First-principles data

When CoMnN2 [P-4m2] ((2,2) superlattice) is calculated with PBEsol+DMFT, the computed E_g is 0.00 eV.